Calculations on LuSi2NbO8 (I-4) with r2SCAN yield a lowest optical phonon at the zone centre (negative if imaginary) of 157.9 cm⁻¹, a mean lattice thermal conductivity at 300 K of 10.77 W/(m K), a lattice thermal conductivity across the c axis at 300 K of 12.62 W/(m K), a lattice thermal conductivity along the c axis at 300 K of 7.076 W/(m K) and a mean lattice thermal conductivity at 300 K with a single isotope of each element of 10.79 W/(m K). Calculations on CaSn2N2 (R-3m, rhombohedral) with SevenNet-l3i5+D3(BJ) (machine-learned potential) (remark: doubtful: it relaxed to a cell whose proportions differ from the given one's by over 8%) yield a lowest optical phonon at the zone centre (negative if imaginary) of 61.68 cm⁻¹. Calculations on Mg3GeTe4 (I-42m) with r2SCAN yield a lowest optical phonon at the zone centre (negative if imaginary) of 44.36 cm⁻¹, a mean electronic relative permittivity of 6.499 and a long-wavelength refractive index (mean over directions) of 2.549. With r2SCAN, we obtain for Fe2P-type Pd2Ge (biaxially strained by +3% in the (0001) plane) a lowest optical phonon at the zone centre (negative if imaginary) of 56.32 cm⁻¹. With PBEsol, we obtain for ScIn3BN5 (R3m, rhombohedral) a lowest optical phonon at the zone centre (negative if imaginary) of -305.1 cm⁻¹. With PBEsol, we obtain for Ga6AlSb7 (I-4m2, tetragonal) a lowest optical phonon at the zone centre (negative if imaginary) of 35.10 cm⁻¹, a mean lattice thermal conductivity at 300 K of 23.68 W/(m K), a lattice thermal conductivity across the c axis at 300 K of 26.62 W/(m K) and a mean lattice thermal conductivity at 300 K with a single isotope of each element of 24.16 W/(m K). Calculations on W2Ta (Cmcm, orthorhombic) with MACE-MPA-0 (machine-learned potential) yield a lowest optical phonon at the zone centre (negative if imaginary) of 118.7 cm⁻¹. Calculations on Ru4CoAl5 (P4/mmm) with PET-OMat-S (machine-learned potential) yield a lowest optical phonon at the zone centre (negative if imaginary) of 82.78 cm⁻¹. With r2SCAN, we obtain for Fr2Tl2I3Br (Pm, monoclinic) (+1% uniaxial deformation along [001]) a lowest optical phonon at the zone centre (negative if imaginary) of 13.32 cm⁻¹. With PET-OMat-S (machine-learned potential), we obtain for Hf6NiAl2 (P-62m, hexagonal) a lowest optical phonon at the zone centre (negative if imaginary) of 83.19 cm⁻¹. With PET-OMat-S+D3(BJ) (machine-learned potential), we obtain for In3AlAs4 (R3m, rhombohedral) (+1.6% uniaxial deformation along [11-20]) a lowest optical phonon at the zone centre (negative if imaginary) of 34.07 cm⁻¹. With r2SCAN, we obtain for GaTaSe4 (P2/c, monoclinic) a lowest optical phonon at the zone centre (negative if imaginary) of -58.99 cm⁻¹. With r2SCAN, we obtain for MoGe (P2_13, cubic) a lowest optical phonon at the zone centre (negative if imaginary) of 93.61 cm⁻¹. Calculations on CsNaPdH2 (I4mm, tetragonal) (biaxially strained by +1.5% in the (001) plane) with r²SCAN+D3(BJ)-ATM yield a lowest optical phonon at the zone centre (negative if imaginary) of -37.03 cm⁻¹. With MACE-MPA-0 (machine-learned potential), we obtain for NbPdGe (P-62m, hexagonal) a lowest optical phonon at the zone centre (negative if imaginary) of 73.55 cm⁻¹. With HSE06+D3(BJ), we obtain for C4N6 (Cmce, orthorhombic) (at 4 GPa) a lowest optical phonon at the zone centre (negative if imaginary) of 93.18 cm⁻¹. With PBEsol, we obtain for BaSrMgMoO6 (F-43m, cubic) a lowest optical phonon at the zone centre (negative if imaginary) of -66.77 cm⁻¹, a mean electronic relative permittivity of 4.929, a long-wavelength refractive index (mean over directions) of 2.220 and a birefringence (extraordinary less ordinary index) of 0.000. Calculations on Ta2Se (P4/nmm, tetragonal) (+2.4% uniaxial deformation along [100]) with optB88-vdW yield a lowest optical phonon at the zone centre (negative if imaginary) of 42.47 cm⁻¹. With PET-OMat-S+D3(BJ) (machine-learned potential), we obtain for CsLaTe2 (R3m, rhombohedral) a lowest optical phonon at the zone centre (negative if imaginary) of 49.52 cm⁻¹, a mean lattice thermal conductivity at 300 K of 1.437 W/(m K), a lattice thermal conductivity across the c axis at 300 K of 1.615 W/(m K), a lattice thermal conductivity along the c axis at 300 K of 1.081 W/(m K) and a mean lattice thermal conductivity at 300 K with a single isotope of each element of 1.441 W/(m K). With PBEsol, we obtain for ScZrPd4Ga2 (P-6m2, hexagonal) a lowest optical phonon at the zone centre (negative if imaginary) of 70.18 cm⁻¹, a resistivity from phonons at 300 K (in the basal plane) of 26.15 μΩ cm, a resistivity from phonons at 300 K (along c) of 56.24 μΩ cm, an electron-phonon coupling constant λ of 0.551 and an electrons' mean free path at 300 K of 4.067 nm. With MACE-MPA-0 (machine-learned potential), we obtain for akimotoite (MgSiO3) (R-3) (+4.5% shear strain between [11-20] and [0001]) a lowest optical phonon at the zone centre (negative if imaginary) of 257.4 cm⁻¹. With r2SCAN, we obtain for Fe2GaGe (Fm-3m, cubic) a lowest optical phonon at the zone centre (negative if imaginary) of 175.0 cm⁻¹. Calculations on TiSnPtS6 (R3, rhombohedral) (biaxially strained by +2.4% in the (0001) plane) with rVV10 (remark: doubtful: the cells may differ in a second way, such as a distortion that only some of them made, so their differences needn't come from the stated change) yield a lowest optical phonon at the zone centre (negative if imaginary) of 68.90 cm⁻¹. Calculations on AgAlSe2O8 (C2/m, monoclinic) with PET-MAD-S 1.6 (machine-learned potential) yield a lowest optical phonon at the zone centre (negative if imaginary) of 48.78 cm⁻¹. Calculations on Ba2TiSnO6 (Fm-3m, cubic) with MACE-MPA-0 (machine-learned potential) yield a lowest optical phonon at the zone centre (negative if imaginary) of 122.8 cm⁻¹. With PET-MAD-S 1.6 (machine-learned potential), we obtain for Rb2Mg2AsSb (P4mm) a lowest optical phonon at the zone centre (negative if imaginary) of 64.82 cm⁻¹. With PET-OMAD-S (machine-learned potential), we obtain for Sc2TiB6 (P6/mmm, hexagonal) a lowest optical phonon at the zone centre (negative if imaginary) of 295.3 cm⁻¹. With PET-OMat-S (machine-learned potential), we obtain for Hf2ZnN (R-3m, rhombohedral) (biaxially strained by -1.2% in the (0001) plane) a lowest optical phonon at the zone centre (negative if imaginary) of 107.4 cm⁻¹. Calculations on TiNi4Ga (Cmmm, orthorhombic) with PBEsol yield a lowest optical phonon at the zone centre (negative if imaginary) of -69.44 cm⁻¹. Calculations on Ta6AgPd3 (Amm2, orthorhombic) (same cell size and shape as Ta6AgAu3) with PET-OMAD-S (machine-learned potential) yield a lowest optical phonon at the zone centre (negative if imaginary) of 43.19 cm⁻¹. With PBEsol, we obtain for Ti3Se (Cmcm, orthorhombic) (same cell size and shape as Ti3S) a lowest optical phonon at the zone centre (negative if imaginary) of 101.5 cm⁻¹. Calculations on Na2CaHfTe4 (P2/m) (at 4 GPa) with PBEsol (remark: doubtful: differences from other cells or methods may come from unequal k-meshes, smearings or other settings) yield a lowest optical phonon at the zone centre (negative if imaginary) of 46.02 cm⁻¹.